Computed values

Compound	Symmetry	Theory	V/N [Å³ per atom]
Ta2WO6	P42/mnm	r2SCAN meta-GGA	11.5